Simulation summary

* monoclinic HfO2 in P21/c, P on O's site, on the O site with 3 Hf neighbours at a mean 2.08 Å, net spin 1 μB at charge +2 and 0 μB at charge +1, in a metastable form at charge +1: HISS (remark: it has rearranged away from the named sites; one charge is never the lowest (negative U); the host also self-traps holes; such values missed their lab check) 0 K emission peak width (FWHM) for capture of a VBM hole by the +1 charge state 0.52 eV